1. Sn2HfSiO6 in R3, -2% biaxial strain in the (0001) plane: rVV10 (remark: without LO-TO splitting) highest-frequency Γ mode without LO–TO splitting 692 cm⁻¹